AM05 run on delafossite YCuO2 [#166], under an applied pressure of 1.5 GPa finished: calculated direct band gap = 2.773 eV
LDA run on BiGaO2Te [I4mm], on the lattice of BiInO2Te finished: average nearest-neighbour interatomic distance = 2.384 Å, average Ga-site bond length (4 nearest neighbors) = 2.067 Å
r2SCAN run on fcc cadmium (remark: doubtful) finished: ⟨vF⟩ = 15.04 10⁵ m/s
HSE06@PBE run on cubic Ga3AlN4 [#215], -0.5% uniaxial deformation along [111] finished: calculated band gap = 3.41 eV; vs measured: Al0.25Ga0.75N (alloy): optical gap 4.2 eV (film, nanostructure, 10 K, approximate absorption edge, waveguide layer in GaN quantum dot heterostructure, photoluminescence excitation)